First-principles data

formula & space group & system & method & remark & result \\
\hline
Ag$_5$InZn & P4/mmm, no. 123 & neutral zinc vacancy, 28-atom cell & r2SCAN & - & D(E) averaged from about 0.4 eV below to about 0.4 eV above E$_F$ 0.322 states/eV per atom \\
Ba$_2$O$_6$RuTi & Fm$\bar{3}$m, no. 225 & - & r2SCAN & doubtful: two programs disagree under PBEsol & D(E) averaged from about 0.4 eV below to about 0.4 eV above E$_F$ 0.222 states/eV per atom; largest local spin magnetic moment μ$_{spin}$ 1.248 μB \\
ScHf2Zr4Ti & P4/mmm & neutral Ti-on-Sc antisite, 32-atom cell & r2SCAN+SOC & - & D(E) averaged from about 0.4 eV below to about 0.4 eV above E$_F$ 1.414 states/eV per atom \\
Ir$_3$LaPt$_2$ & P6/mmm, no. 191 & barium atom occupying a lanthanum lattice site, 1 in 6 & r2SCAN & - & D(E) averaged from about 0.4 eV below to about 0.4 eV above E$_F$ 0.800 states/eV per atom \\
Hf$_2$NbO$_8$Ti & P1, no. 1 & neutral hafnium self-interstitial, 36-atom cell & OFR2 & - & D(E) averaged from about 0.4 eV below to about 0.4 eV above E$_F$ 0.255 states/eV per atom; spin polarization around the Fermi energy 24.70 %; net spin magnetization integrated over the cell 1.74 μB; largest local spin magnetic moment μ$_{spin}$ 0.560 μB \\
PbSi$_2$Sn$_3$ & I$\bar{4}$m2, no. 119 & - & LDA & - & D(E) averaged from about 0.4 eV below to about 0.4 eV above E$_F$ 0.129 states/eV per atom \\
C$_3$N$_3$NbTi$_5$ & P3m1, no. 156 & oxygen atom occupying a nitrogen lattice site (site 3 of 3), 1 in 12 & r2SCAN & - & D(E) averaged from about 0.4 eV below to about 0.4 eV above E$_F$ 0.327 states/eV per atom \\
Zr10IrSb5 & C2 & - & HSE06 & - & D(E) averaged from about 0.4 eV below to about 0.4 eV above E$_F$ 0.575 states/eV per atom \\
CaGe$_2$Pt$_4$ & P4$_2$/mnm, no. 136 & neutral hydrogen interstitial, 28-atom cell & PBEsol & - & D(E) averaged from about 0.4 eV below to about 0.4 eV above E$_F$ 0.402 states/eV per atom \\
Ba4PtPd2 & I-42d & - & HSE06 & - & D(E) averaged from about 0.4 eV below to about 0.4 eV above E$_F$ 0.469 states/eV per atom \\
Al$_2$AuBaGe & I4mm, no. 107 & arsenic atom occupying a germanium lattice site, 1 in 5 & r2SCAN+SOC & - & D(E) averaged from about 0.4 eV below to about 0.4 eV above E$_F$ 0.297 states/eV per atom \\
delafossite CoO$_2$Pt & - & rhenium atom occupying a cobalt lattice site, 1 in 7 & PBEsol & doubtful & D(E) averaged from about 0.4 eV below to about 0.4 eV above E$_F$ 0.439 states/eV per atom; spin polarization around the Fermi energy -6.96 %; net spin magnetization integrated over the cell 2.448 μB \\